First-principles data

amorphous InGaZnO4 generated with a cooling rate of 270 K/ps, O atom (bonded to 3 In and 1 Ga; 3.91 Å from the defect) at an O vacancy with one H 2.7 Å away (charge -1; as H on metal; the missing O was bonded to 1 In, 1 Ga and 1 Zn; the metals nearest to the vacant site are In at 1.3 Å, Ga at 1.6 Å, Zn at 2.7 Å, In at 3.1 Å and Ga at 3.4 Å) | r2SCAN (remark: such values missed their lab check; a learned potential made the glass; metals trap two of the electrons, and in HSE06 such forms are almost never as stable as charge +1) | ¹⁷O QCC (C_Q): -1.49 MHz | EFG asymmetry parameter η: 0.86
Au_5 cluster on 1L-MoTe2, lowest heaped or upright form | r2SCAN+rVV10 | minimum Au–Au distance within the cluster: 2.60 angstrom | nearest-neighbor distance to a surface Te atom: 2.61 angstrom | Q_Bader of the cluster: -0.50 e | net Hirshfeld spin moment of the cluster: 0.5 Bohr magnetons | adhesion energy of the cluster to the support, without cluster relaxation energy (positive = attractive): 2.94 eV
non-crystalline Ga-Zn oxide of metal composition Ga:Zn = 1:5, Zn atom (with a share of the trapped electrons; neighbours O at 1.99, 2.02 and 2.31 Å; nearest metal Zn at 2.42 Å; 3.27 Å from the defect) at interstitial H (charge -1; as a hydroxyl; nearest metals Zn at 2.5 Å, Zn at 2.5 Å, Zn at 3.3 Å, Zn at 3.4 Å and Zn at 3.6 Å) | r2SCAN (remark: not checked against measurements; a learned potential made the glass; it may ionize in a larger cell; metals trap two of the electrons, and in HSE06 such forms are almost never as stable as charge +1; without the cell's charged background, about 0.2 eV higher per unit of positive charge; with the core hole its sign may differ) | Zn 1s XPS binding energy shift (initial-state approximation) referenced to the mean of all Zn sites in the defect-free film: 0.47 eV | initial-state Zn 1s core-level shift (CLS) from the same atom's binding energy in the pristine structure: 0.60 eV
orthorhombic GeSe, point defect Ni(Ge), with the pure elements as reservoirs | HSE06 (remark: a hybrid suits this metal reservoir poorly; not checked against measurements) | formation energy (EF = Eg/2): -0.10 eV
clean Cu(111), reaction Cl* + H* → HCl (ligand's removal by adsorbed hydrogen; following HCl → Cl* + H*), 0.88 nm² cell | transition-state theory on r2SCAN+rVV10 (remark: not checked against measurements; the products lie above the transition state) | log k (base 10, s⁻¹), 100 °C: -6.3 | log k (base 10, s⁻¹), 200 °C: -2.0 | log k (base 10, s⁻¹), 300 °C: 0.8 | log k (base 10, s⁻¹), 400 °C: 2.8
Ni(tmeda)(C2H4)Cl adsorbed on Ni(111), tmeda: tetramethylethylenediamine | rev-vdW-DF2 (remark: some starts fell apart, so it may be short-lived) | sum of net atomic Bader charges over the adsorbate: -0.42 e
amorphous In-Ga-Zn oxide (In:Ga:Zn = 5:1:6), O atom (bonded to 2 In and 2 Zn; 3.01 Å from the defect) at an O vacancy with one H 2.7 Å away (charge -1; as H on metal; the missing O was bonded to 1 In and 3 Zn; the metals nearest to the vacant site are Zn at 1.6 Å, Zn at 1.8 Å, In at 2.0 Å, Zn at 2.2 Å and Zn at 3.1 Å) | r2SCAN (remark: not checked against measurements; a learned potential made the glass; it may ionize in a larger cell; metals trap two of the electrons, and in HSE06 such forms are almost never as stable as charge +1; without the cell's charged background, about 0.2 eV higher per unit of positive charge; with the core hole its sign may differ) | O 1s XPS binding energy shift (initial-state approximation) referenced to the mean of all O sites in the defect-free film: -0.26 eV | initial-state O 1s core-level shift (CLS) from the same atom's binding energy in the pristine structure: 0.00 eV
the gas-phase dissociative ionization e⁻ + ZnCl(OAc) → ZnCl⁺ + OAc + 2 e⁻ | CCSD(T)//ωB97X-D3(BJ) (remark: not checked against measurements) | reaction threshold energy from thermochemistry at 0 K: 13.51 eV
amorphous In-Ga oxide (In:Ga = 1:5), O atom (bonded to 1 In and 2 Ga; 3.74 Å from the defect) at an O vacancy holding two H (charge 0; as two H on metals; the missing O was bonded to 1 In and 2 Ga; nearest metals Ga at 1.6 Å, Ga at 2.1 Å, In at 2.4 Å, Ga at 3.2 Å and Ga at 3.6 Å) | r2SCAN (remark: such values missed their lab check; a learned potential made the glass) | ¹⁷O QCC (C_Q): 5.74 MHz | EFG asymmetry parameter η: 0.20
hexagonal GaN, H(i)–S(N) pair, net spin 1 μB at charge +1 and 0 μB at charge 0, in a metastable form at charge +1 | HISS (remark: one charge is never the lowest (negative U); the pair isn't bound at some charges; such values missed their lab check) | E_rel (q = +1, from the q = 0 geometry): 0.93 eV | Huang–Rhys factor on the q = +1 potential energy surface, starting from the q = 0 structure: 21 | ħΩ (charge +1, +1/0 configuration coordinate): 41 meV | E_rel (q = 0, from the q = +1 geometry): 1.26 eV | Huang–Rhys factor on the q = 0 potential energy surface, starting from the q = +1 structure: 23 | ħΩ (charge 0, +1/0 configuration coordinate): 53 meV
intermediate species in the vapor-phase ligand exchange of WOF4 with In(CH3)3 producing WO(CH3)F3 and In(CH3)2F, singlet, with both the old and the new bonds | r2SCAN-D4//ωB97X-D3(BJ) (remark: not checked against measurements) | H(298 K) − ΣH(free reactants, 298 K): -38.2 kJ mol⁻¹
non-crystalline In-Zn oxide of metal composition In:Zn = 2:1, O atom (bonded to 4 In; 2.74 Å from the defect) at an O vacancy (charge +2; the missing O was bonded to 3 In; nearest metals In at 2.3 Å, In at 2.7 Å, In at 2.8 Å, Zn at 2.9 Å and Zn at 3.0 Å) | HSE06 on r2SCAN geometries (remark: such values missed their lab check; a learned potential made the glass; includes a lasting rearrangement of the glass; the sign means little, as η is near 1) | ¹⁷O QCC (C_Q): -2.00 MHz